We ran MACE-MPA-0 (machine-learned potential) on ordered Sr0.5Ca0.5Sn2O5 [P1, No. 1] (remark: without LO-TO splitting) and found that its highest zone-center phonon is 662 cm-1.
We ran PET-OMat-S (machine-learned potential) on MnNi7 [Im-3m, No. 229] (remark: without LO-TO splitting) and found that its highest zone-center phonon is 295 cm-1.
When SrCo3O4 [Cmmm, No. 65] is calculated with MACE-MPA-0 (machine-learned potential) (remark: without LO-TO splitting), the highest zone-center phonon is 426 cm-1.
When Ba2WTiO6 [Fm-3m] is calculated with HSE06 (remark: without LO-TO splitting), the highest zone-center phonon is 700 cm-1.
When ReMo3O12 [Im-3m, No. 229] is calculated with PBEsol (remark: without LO-TO splitting), the highest zone-center phonon is 959 cm-1.
We ran MACE-MPA-0 (machine-learned potential) on Ag4Cd2Sn2SOTe6 [Cm, No. 8] (remark: without LO-TO splitting) and found that its highest zone-center phonon is 420 cm-1.
When ordered Ga0.25Al0.75P [Pmm2, No. 25] is calculated with PBEsol (remark: without LO-TO splitting), the highest zone-center phonon is 442 cm-1.
We ran PBEsol on UCo5Si3 [P4/mmm] (remark: without LO-TO splitting) and found that its highest zone-center phonon is 435 cm-1.
We ran MACE-MPA-0 (machine-learned potential) on Hf6Bi2P [P-62m, No. 189] (remark: without LO-TO splitting) and found that its highest zone-center phonon is 385 cm-1.
We ran PBEsol on Zr4MnPd3 [P4/mmm, No. 123] (remark: without LO-TO splitting) and found that its highest zone-center phonon is 236 cm-1.
We ran HSE12s on Mg5RhAg [P4/mmm, No. 123] (remark: without LO-TO splitting) and found that its highest zone-center phonon is 301 cm-1.
When Zn2AlNS2 [Cmc2_1, No. 36] is calculated with PBEsol (remark: without LO-TO splitting), the highest zone-center phonon is 756 cm-1.
When RbInBiH [P3m1] is calculated with optB88-vdW (remark: without LO-TO splitting), the highest zone-center phonon is 1295 cm-1.
When Fe5Al2C3 [R-3m, No. 166] is calculated with SevenNet-l3i5 (machine-learned potential) (remark: without LO-TO splitting), the highest zone-center phonon is 559 cm-1.
When MnIrNiAl [Pmmm, No. 47] is calculated with LDA (remark: without LO-TO splitting), the highest zone-center phonon is 363 cm-1.
We ran PET-OMat-S (machine-learned potential) on Co2RuSi2 [R3m] (remark: without LO-TO splitting) and found that its highest zone-center phonon is 367 cm-1.
We ran PET-MAD-S 1.6 (machine-learned potential) on ordered Sr2PCl0.5I0.5 [R-3m, No. 166] (remark: without LO-TO splitting) and found that its highest zone-center phonon is 267 cm-1.
When RbPbGeO3F [P-6m2] is calculated with SevenNet-l3i5 (machine-learned potential) (remark: without LO-TO splitting), the highest zone-center phonon is 803 cm-1.
We ran r2SCAN on ordered Mo0.5W0.5O3 [P4mm, No. 99] (biaxial ε_∥ = -2%, (001) plane) (remark: without LO-TO splitting) and found that its highest zone-center phonon is 1087 cm-1.
When Fe3Ni5 [R-3m] is calculated with PBEsol (remark: without LO-TO splitting), the highest zone-center phonon is 312 cm-1.
We ran r2SCAN on Hg2Be3S4Se [I-4m2, No. 119] (remark: without LO-TO splitting) and found that its highest zone-center phonon is 582 cm-1.
We ran rVV10 on C8H6N2S6 [P2_1/c, No. 14] (under 1.5 GPa pressure) (remark: without LO-TO splitting) and found that its highest zone-center phonon is 3089 cm-1.
When NaH2I [P2_1/m, No. 11] is calculated with PET-MAD-S 1.6+D3(BJ) (machine-learned potential) (remark: doubtful; without LO-TO splitting), the highest zone-center phonon is 4362 cm-1.
When LiMg2La [Fm-3m, No. 225] is calculated with SevenNet-0 (machine-learned potential) (remark: without LO-TO splitting), the highest zone-center phonon is 174 cm-1.
We ran PET-OMat-S (machine-learned potential) on FeCo2Rh [Pnma, No. 62] (remark: without LO-TO splitting) and found that its highest zone-center phonon is 253 cm-1.
When VIr4Si5 [P3m1] is calculated with MACE-MPA-0 (machine-learned potential) (remark: without LO-TO splitting), the highest zone-center phonon is 362 cm-1.
When Cu5Ir [P4/mmm, No. 123] is calculated with MACE-MPA-0 (machine-learned potential) (remark: without LO-TO splitting), the highest zone-center phonon is 228 cm-1.
We ran PBEsol on Cs4RbAuO2Te [P4/mmm, No. 123] (remark: without LO-TO splitting) and found that its highest zone-center phonon is 576 cm-1.
We ran EAM (force field) on Ni2Mo [P6_3/mmc, No. 194] (remark: without LO-TO splitting) and found that its highest zone-center phonon is 394 cm-1.
We ran SevenNet-l3i5 (machine-learned potential) on Li3AcSb2 [P-3m1, No. 164] (remark: without LO-TO splitting) and found that its highest zone-center phonon is 334 cm-1.
We ran vdW-DF2 on Mg2GaBiO6 [R3, No. 146] (remark: without LO-TO splitting) and found that its highest zone-center phonon is 552 cm-1.
When NdCu2GeP [I4mm] is calculated with PET-OMat-S (machine-learned potential) (remark: without LO-TO splitting), the highest zone-center phonon is 285 cm-1.